monoclinic ordered SrMgZn$_{0.5}$Hg$_{1.5}$Si$_2$ (Pm, #6); DFT-HSE06 (remark: doubtful: it includes the strain energy of another functional's geometry); energy relative to the Cm ordering with 39% unlike pairs: 0.530 meV per atom
monoclinic ordered GaSe$_{0.75}$S$_{0.25}$ (Cm, #8), Cm ordering, 50% unlike pairs; DFT (LDA) (remark: doubtful: it includes the strain energy of another functional's geometry); energy relative to the Cm ordering with 39% unlike pairs: -2.579 meV per atom